Task: estimate the optPBE-vdW result for Co2Cu2In2BiSb (space group P1) (P1 order with 67% unlike pairs) (remark: doubtful: it includes the strain energy of another functional's geometry).
Answer: enthalpy of formation 0.15 eV per atom

Task: estimate the GGA-PBEsol result for Sr3Sc2HfO9 (space group P-3m1).
Answer: enthalpy of formation -3.01 eV per atom

Q: What does LDA give for B2 CuSc (space group Pm-3m)?
A: The enthalpy of formation is -0.27 eV per atom.

Task: estimate the LDA result for Ge<sub>3</sub>SeTe<sub>2</sub> (space group P3m1).
Answer: enthalpy of formation -0.14 eV per atom

Q: What does GGA-PBEsol give for Ni<sub>5</sub>Cu<sub>4</sub>In<sub>2</sub>Sb (space group P3m1)?
A: The enthalpy of formation is 0.01 eV per atom.

Q: What does revTPSS give for Mo<sub>3</sub>PtS<sub>4</sub>Te<sub>4</sub> (space group P2/m) (remark: doubtful: it includes the strain energy of another functional's geometry)?
A: The enthalpy of formation is -0.29 eV per atom.

Task: estimate the BEEF-vdW result for PbSi6CGe6 (space group Cm).
Answer: enthalpy of formation 0.23 eV per atom

Task: estimate the PET-OMAD-S (machine-learned potential) result for Hg8S6TeSe (space group Pm).
Answer: enthalpy of formation -0.17 eV per atom

Task: estimate the LDA result for Sr<sub>2</sub>CoSbO<sub>6</sub> (space group I4/m) (remark: not the ground state; doubtful: it includes the strain energy of another functional's geometry).
Answer: enthalpy of formation -2.33 eV per atom

Task: estimate the MS0 result for V<sub>4</sub>CrRu (space group P4/mmm) (remark: doubtful: it includes the strain energy of another functional's geometry).
Answer: enthalpy of formation -0.24 eV per atom

Q: What does PBEsol+D3 give for Mg4BC (space group P-3m1) (P-3m1 order with 0% unlike pairs) (remark: doubtful: it includes the strain energy of another functional's geometry)?
A: The enthalpy of formation is 0.26 eV per atom.

Q: What does r²SCAN give for Co<sub>4</sub>ZnIn<sub>3</sub> (space group P4/mmm)?
A: The enthalpy of formation is 0.22 eV per atom.

Q: What does SevenNet-0 (machine-learned potential) give for ZrNbF<sub>6</sub> (space group Fm-3m)?
A: The enthalpy of formation is -2.93 eV per atom.

Q: What does r²SCAN+SOC give for TaV<sub>2</sub>Mo<sub>3</sub> (space group I4/mmm) (remark: doubtful: it includes the strain energy of another functional's geometry)?
A: The enthalpy of formation is -0.12 eV per atom.

Task: estimate the GGA-PBEsol result for LaNiRhSn<sub>2</sub> (space group P4/nmm).
Answer: enthalpy of formation -0.71 eV per atom

Task: estimate the optB88-vdW result for Mg2GeSe4 (space group Fd-3m) (remark: doubtful: it includes the strain energy of another functional's geometry).
Answer: enthalpy of formation -0.79 eV per atom

Task: estimate the GGA-PBEsol result for Mo2Mn3Al (space group Cmmm).
Answer: enthalpy of formation -0.12 eV per atom

Q: What does optB88-vdW give for Sc<sub>6</sub>AlGaO (space group P4/nmm) (remark: doubtful: it includes the strain energy of another functional's geometry)?
A: The enthalpy of formation is -1.02 eV per atom.

Task: estimate the PET-MAD-S 1.6 (machine-learned potential) result for Hf<sub>3</sub>TiBi<sub>2</sub>As<sub>2</sub> (space group P-3m1) (P-3m1-ordered, unlike-pair fraction 0%).
Answer: enthalpy of formation -0.72 eV per atom

Task: estimate the BEEF-vdW result for AgAu<sub>8</sub>In<sub>3</sub> (space group R3m) (remark: doubtful: it includes the strain energy of another functional's geometry).
Answer: enthalpy of formation -0.01 eV per atom

Q: What does GGA-PBEsol give for Hf<sub>2</sub>Zr<sub>2</sub>TiS<sub>10</sub> (space group R3m)?
A: The enthalpy of formation is -1.29 eV per atom.

Q: What does TPSS give for La3AsOS2 (space group C2/m) (remark: doubtful: it includes the strain energy of another functional's geometry)?
A: The enthalpy of formation is -2.27 eV per atom.

Task: estimate the GGA-PBEsol result for Li<sub>2</sub>NaTa<sub>3</sub>O<sub>9</sub> (space group P-3m1).
Answer: enthalpy of formation -2.68 eV per atom

Task: estimate the MACE-MPA-0 (machine-learned potential) result for ZrPt<sub>3</sub>Ge<sub>2</sub>Si<sub>2</sub> (space group Pm).
Answer: enthalpy of formation -0.56 eV per atom